| formula | system | theory | remark | Be 1s BE shift referenced to the beryllium-on-gallium defect with charge -1 [eV] |
|---|---|---|---|---|
| gallium(III) arsenide | beryllium replacing gallium adjacent to a lithium interstitial defect (Be<sub>Ga</sub>–Li<sub>i</sub>), charge 0, atom: Be with 4 As at 2.24 to 2.35 Å and 1 Li at 2.41 Å, part of the defect | r2SCAN ΔSCF | such values missed their lab check, which had only other elements; one k-point can split like atoms by about 0.3 eV | 0.45 |